Simulation summary

* CoCuIn [P3m1], -0.5% isotropic strain within the (0001) plane: GGA-PBE average DOS within approximately ±0.2 eV of the Fermi level 0.735 states/eV per atom
* PbRuS$_{4}$ [Cmmm], at 2.5 GPa: r2SCAN+rVV10 average DOS within approximately ±0.2 eV of the Fermi level 0.809 states/eV per atom
* HfZrW4 [F-43m]: GGA-PBEsol average DOS within approximately ±0.2 eV of the Fermi level 0.433 states/eV per atom
* NbO$_{6}$Pb$_{2}$Ru [P4/mmm], -1% isotropic strain within the (001) plane: GGA-PBE average DOS within approximately ±0.2 eV of the Fermi level 0.267 states/eV per atom, spin polarisation in the vicinity of the Fermi level -48.28 %, maximum spin magnetic moment on a single atom 0.835 μB, ΔE vs. the undeformed cell 3.360 meV/atom, average in-plane normal stress (+ tensile, − compressive) -3.819 GPa
* MgAg2Cd [Fm-3m]: GGA-PBE average DOS within approximately ±0.2 eV of the Fermi level 0.271 states/eV per atom, average v$_{F}$ 13.65 10⁵ m/s, shear modulus (VRH average) 20.84 GPa, aggregate Young's modulus Y (VRH) 56.93 GPa, elastic stiffness constant C$_{11}$ 77.34 GPa, elastic stiffness constant C$_{12}$ 67.60 GPa
* PtWSe4 [P2/m]: LDA average DOS within approximately ±0.2 eV of the Fermi level 0.538 states/eV per atom
* LaIn3 [Pm-3m]: GGA-PBEsol (remark: doubtful) average DOS within approximately ±0.2 eV of the Fermi level 0.564 states/eV per atom, average v$_{F}$ 4.854 10⁵ m/s
* Ni$_{3}$Sn$_{4}$ [C2/m]: LDA average DOS within approximately ±0.2 eV of the Fermi level 0.407 states/eV per atom
* V2O5 [I4/mmm], on the lattice of Ta2O5: GGA-PBE average DOS within approximately ±0.2 eV of the Fermi level 0.364 states/eV per atom, maximum spin magnetic moment on a single atom 0.176 μB
* AlCoCu [P3m1]: GGA-PBEsol average DOS within approximately ±0.2 eV of the Fermi level 0.860 states/eV per atom, average v$_{F}$ 2.594 10⁵ m/s, spin polarisation in the vicinity of the Fermi level -47.72 %, shear modulus (VRH average) 59.78 GPa, aggregate Young's modulus Y (VRH) 158.1 GPa, elastic stiffness constant C$_{11}$ 244.5 GPa
* MgW [Cmmm], -3% isotropic strain within the (010) plane: GGA-PBEsol average DOS within approximately ±0.2 eV of the Fermi level 0.550 states/eV per atom, ΔE vs. the undeformed cell 26.81 meV/atom, average in-plane normal stress (+ tensile, − compressive) -8.934 GPa
* Co$_{3}$Ge$_{2}$SiTi$_{3}$ [P$\bar{6}$], -1.5% isotropic strain within the (10$\bar{1}$0) plane: WC average DOS within approximately ±0.2 eV of the Fermi level 0.803 states/eV per atom
* CdCuO$_{6}$Sn$_{2}$ [R3]: r²SCAN average DOS within approximately ±0.2 eV of the Fermi level 0.352 states/eV per atom, spin polarisation in the vicinity of the Fermi level -100 %, maximum spin magnetic moment on a single atom 0.672 μB
* In2PAs [R-3m]: PBE+D2 average DOS within approximately ±0.2 eV of the Fermi level 0.560 states/eV per atom, average v$_{F}$ 6.689 10⁵ m/s
* Mo$_{4}$Nb [Fmmm]: LAK average DOS within approximately ±0.2 eV of the Fermi level 0.484 states/eV per atom
* GePt$_{2}$Si [Pmc2$_{1}$], +3% isotropic strain within the (001) plane: GGA-PBE average DOS within approximately ±0.2 eV of the Fermi level 0.309 states/eV per atom, ΔE vs. the undeformed cell 17.40 meV/atom, average in-plane normal stress (+ tensile, − compressive) 5.644 GPa
* Cl$_{3}$CuK [Pm$\bar{3}$m]: optB88-vdW average DOS within approximately ±0.2 eV of the Fermi level 0.335 states/eV per atom
* HfMoN$_{3}$Ti [P3m1]: WC average DOS within approximately ±0.2 eV of the Fermi level 0.514 states/eV per atom
* MoTaTe$_{6}$Zr, freestanding sheet: GGA-PBEsol average DOS within approximately ±0.2 eV of the Fermi level 0.598 states/eV per atom, maximum spin magnetic moment on a single atom 0.000 μB
* Co$_{2}$Fe$_{5}$MnNi$_{2}$ [P4/mmm]: GGA-PBE average DOS within approximately ±0.2 eV of the Fermi level 1.188 states/eV per atom, spin polarisation in the vicinity of the Fermi level -44.53 %, maximum spin magnetic moment on a single atom 2.704 μB
* W3Mo [P2/m]: GGA-PBEsol average DOS within approximately ±0.2 eV of the Fermi level 0.493 states/eV per atom
* cubic antiperovskite CMgNi$_{3}$, at 9 GPa: LDA (VWN) average DOS within approximately ±0.2 eV of the Fermi level 0.848 states/eV per atom
* CuAl2-type FeZr$_{2}$, +1.12% shear deformation between [001] and [110]: GGA-PBEsol average DOS within approximately ±0.2 eV of the Fermi level 1.007 states/eV per atom, ΔE vs. the undeformed cell 0.179 meV/atom, τ$_{shear}$ 0.290 GPa
* MoReS$_{4}$ [P$\bar{6}$m2]: r²SCAN average DOS within approximately ±0.2 eV of the Fermi level 0.560 states/eV per atom